Crystal  System  Functional  Remark  Fermi contact hyperfine parameter a of ¹¹⁵In [MHz]  Anisotropic ¹¹⁵In hyperfine interaction constant b (A∥ = a + 2b) [MHz]
cubic indium sesquioxide  In-site Ir, charge +1, spin 1/2, on the In site with 6 O at a mean 2.18 Å, about Ci symmetry, nucleus: In with 6 O at 2.11 to 2.29 Å, 3.35 Å from the atom with the most spin, mean of 2 alike  DD-PBE0 on HSE06 geometries  the isotropic part lacks core polarization  154  7.32